First-principles data

formula	case	method	lowest Ce–F bond order (Wiberg)	WBI_max(Ce–F)	lowest Ce–OH2 Wiberg bond index	highest WBI among the Ce–H2O bonds
[CeF4(H2O)3]⁻ in aqueous solution	distorted capped trigonal prismatic, doublet	ωB97M-V/SMD//B3LYP-D4 with no outer waters	0.53	0.64	0.14	0.19